{"compound": "SrSiO3", "space_group": "Pna21", "system": "(010) surface, 22.5 Å film", "method": "optB86b-vdW", "remark": "doubtful: it includes the strain energy of another functional's geometry", "surface energy σ [J/m^2]": 0.7}
{"compound": "MoPd5", "space_group": "No. 65", "system": "(010) surface plane, d_slab = 17.4 Å", "method": "MEAM (force field)", "surface energy σ [J/m^2]": 1.6}
{"compound": "Cs2Ga3", "space_group": "I4/mmm", "system": "(101) surface, 11.6 Å film", "method": "BLYP", "remark": "doubtful: it includes the strain energy of another functional's geometry", "surface energy σ [J/m^2]": 0.0}
{"compound": "FePd5", "space_group": "No. 65", "system": "(010) surface plane, d_slab = 22.9 Å", "method": "MEAM (force field)", "surface energy σ [J/m^2]": 1.8}
{"compound": "Pd8Au", "space_group": "No. 139", "system": "(100) surface plane, d_slab = 8.3 Å", "method": "HSEsol", "remark": "doubtful: it includes the strain energy of another functional's geometry", "surface energy σ [J/m^2]": 1.8}
{"compound": "Sc2TiRu3Si3", "space_group": "No. 38", "system": "(010) surface plane, d_slab = 11.6 Å", "method": "r²SCAN+rVV10", "surface energy σ [J/m^2]": 2.5}
{"compound": "PbTe2", "space_group": "No. 205", "system": "(001) surface plane, d_slab = 3.8 Å", "method": "HSE06", "remark": "doubtful: it includes the strain energy of another functional's geometry", "surface energy σ [J/m^2]": 0.3}
{"compound": "Fe8Si", "space_group": "No. 139", "system": "(101) surface plane, d_slab = 9.3 Å", "method": "r²SCAN", "remark": "doubtful: this method may have relaxed the cell to another structure than the given one", "surface energy σ [J/m^2]": 2.6}
{"compound": "Hf5CuZn4", "space_group": "No. 123", "system": "(101) surface plane, d_slab = 9.5 Å", "method": "MACE-MPA-0 (machine-learned potential)", "surface energy σ [J/m^2]": 1.8}
{"compound": "CsNa2TaS4", "space_group": "I-42m", "system": "(100) surface, 10.8 Å film", "method": "HSE06", "surface energy σ [J/m^2]": 0.2}
{"compound": "CsClF6", "space_group": "No. 148", "system": "(11-20) surface plane, d_slab = 15.8 Å", "method": "r²SCAN-L", "remark": "doubtful: it includes the strain energy of another functional's geometry", "surface energy σ [J/m^2]": 0.1}
{"compound": "BaCaPt", "space_group": "No. 129", "system": "(101) surface plane, d_slab = 12.2 Å", "method": "PBEsol", "surface energy σ [J/m^2]": 0.7}
{"compound": "CsAg3Se2", "space_group": "No. 12", "system": "(100) surface plane, d_slab = 7.6 Å", "method": "r²SCAN", "surface energy σ [J/m^2]": 0.4}
{"compound": "Fe6PtNi2", "space_group": "No. 12", "system": "(001) surface plane, d_slab = 10.5 Å", "method": "HSE06", "remark": "doubtful: it includes the strain energy of another functional's geometry", "surface energy σ [J/m^2]": 1.9}
{"compound": "SrBe2N2", "space_group": "I4/mcm", "system": "(100) surface, 5.6 Å film", "method": "PET-OMat-S (machine-learned potential)", "surface energy σ [J/m^2]": 1.8}
{"compound": "Y3PtIn5", "space_group": "No. 189", "system": "(10-10) surface plane, d_slab = 6.4 Å", "method": "r²SCAN", "surface energy σ [J/m^2]": 1.1}
{"compound": "NbPd2", "space_group": "No. 139", "system": "(110) surface plane, d_slab = 4.7 Å", "method": "optB88-vdW", "remark": "doubtful: it includes the strain energy of another functional's geometry", "surface energy σ [J/m^2]": 1.9}
{"compound": "La2NiSn4", "space_group": "No. 38", "system": "(010) surface plane, d_slab = 11.3 Å", "method": "HSE06", "remark": "doubtful: it includes the strain energy of another functional's geometry", "surface energy σ [J/m^2]": 1.1}
{"compound": "Y3Sb2S", "space_group": "No. 164", "system": "(10-10) surface plane, d_slab = 3.6 Å", "method": "PET-OMAD-S (machine-learned potential)", "surface energy σ [J/m^2]": 1.3}
{"compound": "RaI4", "space_group": "No. 2", "system": "(100) surface plane, d_slab = 5.8 Å", "method": "PBEsol", "surface energy σ [J/m^2]": 0.1}
{"compound": "Sr2Cu2ZnO2S2", "space_group": "I4/mmm", "system": "(100) surface, 6.0 Å film", "method": "PBEsol", "surface energy σ [J/m^2]": 0.9}
{"compound": "SrCuO6I", "space_group": "No. 149", "system": "(11-20) surface plane, d_slab = 5.1 Å", "method": "SevenNet-l3i5 (machine-learned potential)", "surface energy σ [J/m^2]": 0.8}
{"compound": "MgRh2Bi4", "space_group": "No. 166", "system": "(10-11) surface plane, d_slab = 7.7 Å", "method": "PBEsol", "surface energy σ [J/m^2]": 0.7}
{"compound": "Rh3Sn", "space_group": "Pm-3m", "system": "(111) surface, 11.3 Å film", "method": "r²SCAN", "surface energy σ [J/m^2]": 1.4}